First-principles data

According to HSE06 (partly with r2SCAN force constants) + T-matrix and Boltzmann transport, B_i in 4H-SiC (4H structure, charge state +1, defect density 1e20 cm^-3, orientationally averaged, electron-phonon scattering not included) (remark: the same calculation in r2SCAN missed its lab check on dopants that give free carriers; the defect's scattering is probably a little low; from a small supercell, whose images affect the defect strongly) has a lattice thermal conductivity (T = 300 K, boundary mean free path Λ_b = 20 nm) of 25.8 W/m-K, a lattice thermal conductivity (T = 300 K, boundary mean free path Λ_b = 100 nm) of 58.7 W/m-K and a lattice thermal conductivity (T = 300 K, boundary mean free path Λ_b = 1000 nm) of 129 W/m-K.

According to PBEsol on r2SCAN geometries, solute Cu atoms in hexagonal WC in P-6m2, No. 187 (chemical-potential range limited by precipitation of the pure elements or by vacancies forming spontaneously, without other compounds as competing phases) (remark: not checked against measurements) has an equilibrium E_a for interstitial diffusion from the ground-state site, W-rich of 5.27 eV and an equilibrium E_a for interstitial diffusion from the ground-state site, C-rich of 5.76 eV.

According to PBE0-D3(BJ)//ωB97X-D3(BJ), the gas-phase dissociative electron attachment e⁻ + SiEtF → SiF + C2H5⁻ (remark: not checked against measurements) has a reaction threshold energy from thermochemistry at 0 K of 3.30 eV.

At the r²SCAN level, Ta_i in monoclinic WO3 in P21/c, No. 14 shows a Bader charge on Ta for defect charge state q = +5 of 3.04 e.